Calculations on Zn substituting for Ga in Sc2GaAlN4 (Pm) (1 in 4) with DFT-HSE06 yield a substitution energy of 2.8 eV.
Calculations on a platinum-on-gold substitution in Sn<sub>3</sub>Au<sub>2</sub> (#167) (1 out of 12) with DFT-r2SCAN yield a substitution energy of -1.0 eV.
Calculations on a nitrogen-on-oxygen substitution (site 1 of 9) in ScLuLa<sub>4</sub>O<sub>9</sub> (#8) (1 out of 18) with DFT-HSE06 yield a substitution energy of 5.3 eV.
With MACE-MPA-0 (machine-learned potential), we obtain for a mercury-on-indium substitution in D022 InPd<sub>3</sub> (1 out of 8) a substitution energy of 1.3 eV.
With rVV10, we obtain for Sb substituting for Ta (site 2 of 2) in Ta2WMoSe8 (P3m1) (1 in 6) a substitution energy of 3.6 eV.
With r2SCAN+D3(BJ), we obtain for a nitrogen-on-oxygen substitution (site 4 of 4) in VTi<sub>3</sub>O<sub>8</sub> (#10) (1 out of 32) (remark: doubtful: it includes the strain energy of another functional's geometry) a substitution energy of 4.1 eV.
Calculations on Bi substituting for Se (next to 1 Sn and 2 Zr) in ZrSnS2Se2 (C2/m) (1 in 8) with rVV10 yield a substitution energy of 0.4 eV.
Calculations on a tin-on-magnesium substitution in lithium niobate-type magnesium titanium trioxide (1 out of 8) with r2SCAN+rVV10 yield a substitution energy of 5.4 eV.
With DFT-HSE06, we obtain for an iridium-on-platinum substitution (6-fold site) in Ga<sub>4</sub>Pt<sub>13</sub>Y<sub>6</sub> (#229) (1 out of 26) a substitution energy of 0.7 eV.
With PBEsol+D3(BJ), we obtain for a cadmium-on-indium substitution (6-fold site) in In<sub>3</sub>S<sub>4</sub> (#141) (1 out of 12) (remark: doubtful: it includes the strain energy of another functional's geometry) a substitution energy of -0.5 eV.
With PET-OMat-S (machine-learned potential), we obtain for a gallium-on-silicon substitution (next to 2 Si) in Y<sub>3</sub>Si<sub>4</sub> (#63) (1 out of 16) a substitution energy of 0.4 eV.
With r2SCAN+rVV10, we obtain for a zinc-on-platinum substitution (next to 4 Pt and 8 Ti) in Pt<sub>3</sub>Ti<sub>5</sub> (#65) (1 out of 12) a substitution energy of 1.3 eV.
With DFT-r2SCAN, we obtain for a manganese-on-copper substitution in SnCu<sub>4</sub>Sr (#216) (1 out of 16) a substitution energy of 0.5 eV.
Calculations on a tellurium-on-niobium substitution in fergusonite yttrium orthoniobate (1 out of 8) with DFT-r2SCAN yield a substitution energy of 7.8 eV.
Calculations on a gold-on-titanium substitution in CdI2-type titanium(IV) telluride (1 out of 9) with vdW-DF-cx (remark: doubtful: it includes the strain energy of another functional's geometry) yield a substitution energy of 3.0 eV.
Calculations on a tin-on-selenium substitution in beta-indium(II) selenide (#194) (1 out of 16) with HSE06+D3(BJ) (remark: doubtful: it includes the strain energy of another functional's geometry) yield a substitution energy of 3.3 eV.